First-principles data

## tetragonal MnCuAs in P4/nmm
r²SCAN results
average volume per atom: 15 A^3/atom

## tetragonal CsNb3O10Pb2 in P4/mmm
HSE06 results
average volume per atom: 15 A^3/atom

## Ag2Te3Se in P-3m1
r2SCAN+rVV10 results
average volume per atom: 25 A^3/atom

## Na2Li2AgCl5 in Immm
r2SCAN+rVV10 results
average volume per atom: 19 A^3/atom

## triclinic Br10PtY6 in P-1
r2SCAN+rVV10 results
average volume per atom: 31 A^3/atom

## tetragonal PbRbSc in P4/nmm
r²SCAN results
average volume per atom: 38 A^3/atom

## tetragonal Al8Be4Y in I4/mmm
r²SCAN results
average volume per atom: 15 A^3/atom

## tetragonal As2Mg4N in I4/mmm
r²SCAN results
average volume per atom: 17 A^3/atom